DFT results

HSE06 on r²SCAN geometries predicts that an O atom (bonded to 2 In, 1 Ga and 1 Zn at 1.88 to 2.22 Å) in amorphous InGaZnO4 generated with a cooling rate of 3 K/ps (defect-free, quenched sample 2) (remark: such values missed their lab check; a learned potential made the glass) has a ¹⁷O NMR quadrupolar coupling parameter C_Q of 2.99 MHz.